When a Zn atom (bonded to 4 O; 2.65 Å from the defect) at interstitial H (charge +1; as a hydroxyl; nearest metals Zn at 2.4 Å, In at 2.5 Å, Zn at 2.7 Å, In at 2.7 Å and Ga at 3.0 Å) in amorphous In-Ga-Zn oxide (In:Ga:Zn = 2:1:3) is calculated with HSE06 on r²SCAN geometries (remark: such values missed their lab check; a learned potential made the glass; includes a lasting rearrangement of the glass), the quadrupole coupling C_Q of ⁶⁷Zn is 22.6 MHz.